Computed values

monoclinic Ba5Au2 [C2/c] was studied in r²SCAN, where its site-projected magnetic moment of Au equals 0.03 μB.
Within r²SCAN+rVV10, triclinic C8H4Cl12CuN6 [P-1] is found to have a site-projected magnetic moment of Cu of 0.63 μB.
tetragonal Ti4MoCu [P4/mmm] was studied in r²SCAN, where its site-projected magnetic moment of Mo equals 0.08 μB and its site-projected magnetic moment of Cu equals 0.07 μB.
Within r²SCAN, tetragonal Fe4Pt [I4/m] is found to have a site-projected magnetic moment of Fe of 2.96 μB and a site-projected magnetic moment of Pt of 0.55 μB.
tetragonal Cs2AgF4 [I4/mmm] was studied in r²SCAN, where its site-projected magnetic moment of Ag equals 0.56 μB.
Within r²SCAN+rVV10, trigonal RbNpAu2Sb2 [P-3m1] is found to have a site-projected magnetic moment of Np of 3.85 μB.
Fe4Co4Ni5 [I4/m] was studied in r²SCAN, where its site-projected magnetic moment of Fe equals 3.04 μB and its site-projected magnetic moment of Co equals 1.90 μB.
Within r²SCAN+rVV10, rhombohedral K4Ce3MnSe8 [R-3m] is found to have a site-projected magnetic moment of Ce of 0.74 μB and a site-projected magnetic moment of Mn of 4.54 μB.